Calculations on Ga3AlO3 in C2/m with r²SCAN yield a magnetic moment per atom of 0.00 Bohr magnetons per atom.